Simulation summary

amorphous InGaZnO4, O atom (bonded to 1 In, 2 Ga and 1 Zn; 3.15 Å from the defect) at an O vacancy (charge 0; the missing O was bonded to 1 In, 1 Ga and 2 Zn; nearest metals Zn at 1.5 Å, Ga at 2.0 Å, Zn at 2.3 Å, In at 2.9 Å and Ga at 3.3 Å) by LAK on r2SCAN geometries (remark: such values missed their lab check; a learned potential made the glass) => quadrupole coupling C_Q of ¹⁷O 1.16 MHz